Formula; Symmetry; Case; Method; Remark; Result
β-silicon nitride; P6_3/m; vacancy-oxygen pair (VN–ON), most stable geometry for each charge state; DFT-HSE06; "the pair may not be bound; its two charges lie on unlike sites or axes; not checked against measurements"; "(+2/0) charge transition level above the VBM at -1.5% hydrostatic volume change 2.040 eV; (+2/0) charge transition level above the VBM at +1.5% hydrostatic volume change 2.003 eV; Fermi level above E_V at which the stable charge state changes between +2 and 0, with -2% biaxial strain in the (001) plane 1.995 eV; Fermi level above E_V at which the stable charge state changes between +2 and 0, with +2% biaxial strain in the (001) plane 2.043 eV; ε(+2/0) − E_VBM for the lowest-energy orientation under [100] uniaxial stress at -1% strain 1.970 eV; ε(+2/0) − E_VBM for the lowest-energy orientation under [100] uniaxial stress at +1% strain 1.976 eV"
cyclo[CH(O)CH2CH2CHCHCH2CH2CH]* + O* → cyclo[CCH2CH2CH(O)CHCH2CH2CH]* + OH* on Ru(0001); -; -; RPBE//rev-vdW-DF2; -; reaction barrier referenced to the separately adsorbed reactants 1.25 eV